First-principles data

Formula, Symmetry, Functional, Result, experiment
gamma-LiFeO2, I41/amd, HSE06, size of the largest magnetic moment inside any iron atomic sphere 4.01 μ_B; size of the largest magnetic moment inside any oxygen atomic sphere 0.10 μ_B, "ordered moment 4.5 μB (tetragonal, for Fe, 77 K)"
Li₄Ca₂ThAs₄, Immm, r2SCAN with spin–orbit coupling, valence-band spin splitting 0.00 meV; spin-splitting coefficient αVB 0.00 eV Å; conduction-band spin splitting Δc 0.00 meV; linear spin-splitting coefficient of the conduction band 0.00 eV Å, -
Sr₃Zn₂In₃, Cmcm, r2SCAN, bulk modulus 37 GPa, -
Cu2Au3Zn, Cmmm, r2SCAN, plasma energy ħω_p 8.37 eV; r.m.s. Fermi speed 12.0 ×10⁵ m/s; ρ0 × λ 8.61 ×10⁻¹⁶ Ω m²; minimum plasma frequency 8.32 eV; largest principal plasma frequency 8.43 eV; ρλ along the most favorable axis 8.35 ×10⁻¹⁶ Ω m², -